Calculated properties

## bcc Mo Σ13 (510)[001] symmetric tilt grain boundary containing Zn, substituted for Mo where the boundary is most open, one solute atom per 0.76 nm² of grain boundary
r2SCAN results
remark: this method missed its lab check
energy change on moving the solute from a substitutional site in bulk Mo to the segregation site: -0.27 eV

## gas-phase reaction IrH(CO)4 → IrH(CO)3 + CO
a collision-limit estimate on CCSD(T)//PBE0-D3(BJ) with Lindemann falloff results
remark: not checked against measurements
upper bound on the rate constant as log10(k/s⁻¹), 300 °C, 100 Pa N2: 5.6

## Cl_O defect in a-In-Ga-O (In/Ga = 1/5), O site, d(Ga–O) = 1.87, 1.89 Å and d(In–O) = 2.13 Å in the defect-free cell
r2SCAN results
remark: a learned potential made the glass; not checked against measurements; one site in one model; includes a lasting rearrangement of the glass
transition level (-/+) below Ec: -0.56 eV

## Cu(100) with its terrace covered by 1.0 Cl per nm², etch step *CuCl + *Cl → CuCl2(g) (the Cu is an adatom, and takes Cl from the terrace), simulation cell with a 1.01 nm² cross-section parallel to the surface
r²SCAN+rVV10 results
remark: not checked against measurements; a higher saddle may lie on the way
energy barrier: 0.18 eV
ETS − E_products(ads): 0.13 eV

## RuCp2 adsorbed on Ru(0001) precovered with 1.9 (Cp) per nm², 1.59 nm² of surface per periodic cell
optB88-vdW//rev-vdW-DF2 results
remark: the same calculation in rev-vdW-DF2 missed its lab check on clean surfaces; it binds differently on the clean surface
adsorption energy difference from the bare surface (positive if weaker): 0.27 eV

## rutile GeO2 (space group P42/mnm), Zn on Ge's site, charge -2, atom: Ge with 6 O at 1.81 to 1.93 Å, 2.8 Å from the defect
r²SCAN ΔSCF results
remark: such values missed their lab check
ΔEB(Ge 2p) relative to the perfect crystal: -0.93 eV
initial-state Ge 2p binding-energy shift with respect to the pristine crystal: -0.95 eV
final-state contribution to the Ge 2p core-level shift relative to the perfect crystal: 0.02 eV

## single Zr adatom on a free-standing pristine 1H-TaS2 monolayer, as adsorbed, periodic sheet model with 48 atoms
rev-vdW-DF2 results
work function on the adatom side of the sheet: 4.99 eV

## isolated Ca⁰–W⁰ atom pair, lowest electronic state found, relative to the separated-atom limit
scalar-relativistic CCSD(T) results
remark: not checked against measurements; lacks spin-orbit coupling, which matters here
interatomic potential energy U(r) at r = 1 Å: 141.1 eV
interatomic potential energy U(r) at r = 1.1 Å: 90.30 eV
interatomic potential energy U(r) at r = 1.2 Å: 59.02 eV
interatomic potential energy U(r) at r = 1.3 Å: 38.65 eV
interatomic potential energy U(r) at r = 1.4 Å: 24.87 eV
interatomic potential energy U(r) at r = 1.5 Å: 15.86 eV

## amorphous SiO2 surface bearing 4.1 OH groups per nm², reaction O-H* + Ru(EtCp)2 → O-Ru(EtCp)* + EtCpH (Ru(EtCp)2 = bis(ethylcyclopentadienyl)ruthenium) at a full inhibitor layer of 1,3-dimethylimidazol-2-ylidene (bound by IMe + H* → C5H9N2*; 0.7 per nm²), cell footprint 1.45 nm², gas pressure set to 10 Pa
transition-state theory on HSE06-D3(BJ)//r²SCAN+rVV10 results
remark: not checked against measurements; one patch of a glass that a learned potential made; the product can fall back, so it assumes a further step that takes 1 s; the slab has a lower form; with estimated vibrations
log10(r_net / s⁻¹) per site at 150 °C, competing reactions neglected: -20.7
log10(r_net / s⁻¹) per site at 250 °C, competing reactions neglected: -17.3
log10(r_net / s⁻¹) per site at 350 °C, competing reactions neglected: -14.4

## amorphous In-Ga-Zn oxide (In:Ga:Zn = 3:1:1), O atom (bonded to 4 In; 3.32 Å from the defect) at an O vacancy holding one H (charge -1; as H on metal; the missing O was bonded to 2 In and 1 Ga; nearest metals Ga at 1.9 Å, In at 2.2 Å, In at 2.5 Å, In at 3.5 Å and In at 3.7 Å)
r2SCAN results
remark: not checked against measurements; a learned potential made the glass; it may ionize in a larger cell; metals trap two of the electrons, and in HSE06 such forms are almost never as stable as charge +1; without the cell's charged background, about 0.2 eV higher per unit of positive charge; with the core hole its sign may differ
O 1s XPS binding energy shift (initial-state approximation) referenced to the mean of all O sites in the defect-free film: -0.19 eV
O 1s binding energy shift in the initial-state approximation, relative to the same atom without the defect: 0.06 eV

## H-covered Si(110), reaction SnCl2(g) + H* → SnHCl2* (insertion in a surface bond) at a surface Si atom, 1.25 nm² cell
r²SCAN+rVV10 results
length of the newly formed Sn–Si bond in the product: 2.60 Å
length of the newly formed Sn–H bond in the product: 1.71 Å

## non-crystalline InGaZnO4, In atom (bonded to 6 O; 3.89 Å from the defect) at interstitial H (charge -1; as a hydroxyl; nearest metals In at 2.5 Å, In at 2.5 Å, In at 2.6 Å, Zn at 2.9 Å and Ga at 3.1 Å)
LAK on r²SCAN geometries results
remark: such values missed their lab check, which had only other elements; a learned potential made the glass; metals trap two of the electrons, and in HSE06 such forms are almost never as stable as charge +1; includes a lasting rearrangement of the glass
¹¹⁵In NQCC (C_Q): -151 MHz

## tetragonal (P42/nmc) phase of Hf0.5Zr0.5O2 doped with Ga on 6.25% of cation sites, with 1.56% of the O sites vacant for charge compensation, lattice-matched to the polar phase's (111) plane under -3% biaxial strain, own minimum-energy orientation, cation disorder from a single Hf15Zr15Ga2O63 SQS
r²SCAN+rVV10 results
remark: the tetragonal cell is distorted, and is tetragonal only on average
theoretical density: 8.012 g/cm^3
effective polar vibrational mode frequency: 268 cm⁻¹

## H atom loss from gaseous CoHCl to form CoCl
ωB97M-V//ωB97X-D3(BJ) results
remark: not checked against measurements
dissociation energy at 0 K: 2.60 eV

## Al2O3 on (0001) Al0.25Ga0.75N, O atom (bonded to 3 Ga at 1.92 to 2.23 Å and 1 Al at 1.94 Å; 0.1 Å from the defect's centre; 1.4 Å into the Al0.25Ga0.75N from the interface at the Ga face (0001) of Al0.25Ga0.75N) at an N vacancy (charge +3; 1.5 Å into the Al0.25Ga0.75N from the interface at the Ga face (0001) of Al0.25Ga0.75N) in a stack
HSE06 ΔSCF results
remark: atoms' shifts narrowly missed their lab check; one small model of the interface; the glass has partly ordered; includes a wider rearrangement of the stack; atoms move off their sites; includes this model's interface dipole; not converged with the cell's size
O 1s XPS peak shift toward higher binding energy from the average position inside the amorphous Al2O3 before the defect is introduced: 2.05 eV

## CsCl-type RuAl(110) / 4 atomic planes of bcc Mo(110) / CsCl-type RuAl(110) junction, layers bottom-up, 2:4:2 surface cells, max. strain 3.5%, close-packed directions parallel
r2SCAN results
remark: an idealized interface
interlayer spacing (between the lower RuAl and the Mo): 2.22 Å
shortest distance from Al atoms in the lower RuAl to Mo atoms in the molybdenum layer: 2.78 Å
shortest distance from Ru atoms in the lower RuAl to Mo atoms in the molybdenum layer: 2.60 Å

## wurtzite AlN with 12.5% Mg and 12.5% Si on the cation sublattice, 0 GPa, Al36Mg6Si6N48 quasirandom supercell, single configuration
r2SCAN results
remark: the same calculation in r2SCAN+rVV10 missed its lab check
electromechanical coupling factor kt²: 6.5 %

## isolated Cr⁰–Nb⁰ atom pair, lowest electronic state found, relative to the separated-atom limit
scalar-relativistic LDA results
remark: not checked against measurements
interatomic potential energy U(r) at r = 0.6 Å: 912.8 eV
interatomic potential energy U(r) at r = 0.7 Å: 519.2 eV
interatomic potential energy U(r) at r = 0.8 Å: 287.7 eV
interatomic potential energy U(r) at r = 0.9 Å: 161.6 eV
interatomic potential energy U(r) at r = 1 Å: 91.54 eV
interatomic potential energy U(r) at r = 1.1 Å: 50.98 eV

## pristine Pt(111), one impact of a neutral 6.8 eV Xe atom, incident axis tilted 45° from the surface normal, two top-layer Pt atoms 0.70 and 1.57 Å off axis, slab T = 0 K, depth from the top host atom (+ below, − above)
r²SCAN molecular dynamics results
remark: one trajectory, not a mean
instantaneous projectile kinetic energy (t = 1.3 fs): 6.86 eV
instantaneous projectile kinetic energy (t = 24 fs): 6.89 eV
instantaneous projectile kinetic energy (t = 44.4 fs): 6.91 eV
instantaneous projectile kinetic energy (t = 64.9 fs): 6.77 eV
instantaneous projectile kinetic energy (t = 85.8 fs): 6.21 eV
instantaneous projectile kinetic energy (t = 108.1 fs): 4.92 eV

## polar orthorhombic (Pca21) Hf0.5Zr0.5O2 with Gd on 12.5% of the cation sites and compensating vacancies on 3.12% of the O sites, stress-free, one quasi-random Hf14Zr14Gd4O62 cell
r²SCAN+rVV10 results
ECN(Gd): 6.8
average bond length of Gd: 2.320 Å
ECN(Hf): 6.5
average bond length of Hf: 2.122 Å
ECN(Zr): 6.6
average bond length of Zr: 2.143 Å

## substitutional Ga at a site 2.2 Å below the Nb(110) surface
rev-vdW-DF2 results
remark: this method missed its lab check on pure metals
substitutional incorporation energy (Ga source: gaseous GaH3 minus 3/2 H2, Nb sink: crystalline Nb): -1.84 eV
ΔE_seg (this site minus the equivalent site at 4.6 Å depth): 0.37 eV

## free-standing Hf0.5Zr0.5O2 slab (parent phase: polar orthorhombic Pca21, orientation: (001), cation layers: 6), polar axis c, Hf and Zr in alternate planes, with 1 × (O replaced by N on the positive face and O replaced by F on the negative face) per 26 Å² cell
r²SCAN+rVV10 results
remark: not checked against measurements
mean M–(μ_2-F) bond distance on the face with negative bound charge: 2.14 Å
average Bader charge of 2-fold cation-coordinated fluorine at the negatively polarized surface: -0.77 e
mean M–(μ_2-O) bond distance on the face with negative bound charge: 1.99 Å
average Bader charge of 2-fold cation-coordinated oxygen at the negatively polarized surface: -1.20 e
mean M–(μ_3-O) bond distance on the face with negative bound charge: 2.17 Å
average Bader charge of 3-fold cation-coordinated oxygen at the negatively polarized surface: -1.35 e

## 4H-SiC, copper substituting for silicon (CuSi), Si(h) site, total magnetization 2 μ_B (q = -1) and 1 μ_B (q = -2)
r2SCAN results
remark: from an extrapolated curve; such barriers missed their lab check, and real ones can be far lower
classical activation energy for electron capture at charge -1, from the CC diagram: 0.51 eV
classical thermal barrier for hole capture from the 1D configuration-coordinate model, starting charge state -2: 2.07 eV

## bare Al(111) surface, O atom (bonded to 3 Al of the surface; one of 3 alike) of reacted O3 (split into 3 × O (on Al)), surface coverage 0.91 nm⁻²
r²SCAN on r²SCAN+rVV10 geometries results
remark: other products may be lower
net Bader charge of the oxygen atom in the ground state: -1.75 e
Bader charge on core-ionised O, counting the hole's positive charge: -1.05 e
core-hole-induced increase in the adsorbate's Bader electron count (overestimates CT): 0.34